Computed values

## CaPdSn2 (Cmcm), in the BaPdSn2 lattice
r2SCAN results
average nearest-neighbor distance ⟨d_NN⟩: 2.897 angstrom
⟨d_NN⟩ (Ca site, 15-fold coordination): 3.688 angstrom

## As5P, sheet
r2SCAN results
remark: doubtful: it relaxed to a cell whose proportions differ from the given one's by over 8%
ionization potential (IP): 4.8 eV

## Hf7AlC2N2 (Pmm2), at 8 GPa
BEEF-vdW results
electronic DOS in a window of about ±0.4 eV centered on the Fermi energy: 0.482 states/eV per atom

## CdCo3O4 (R-3m)
PBEsol+DMFT results
largest screened d-shell local moment in the paramagnetic phase: 2.881 μB
instantaneous d-shell moment (maximum over sites): 2.901 μB